First-principles data

With r2SCAN, we obtain for the (001) facet of tetragonal Mn8Ir (I4/mmm) a work function of 3.89 eV.
With r2SCAN, we obtain for Sc3AlN2 (P63/mmc) a shear modulus of 100 GPa and a Young's modulus of 241 GPa.